Calculations on sodium tungsten oxide (Na2WO4) (C2/c) with r2SCAN+rVV10 yield a theoretical density of 5.68 g/cm^3, an energy relative to the most stable decomposition products of 55 meV per atom and a cohesive energy (E_coh) of 5.45 eV per atom.
With DFT-r2SCAN, we obtain for ZrTiC2 (R-3m) a net spin moment of 0.00 μB per atom.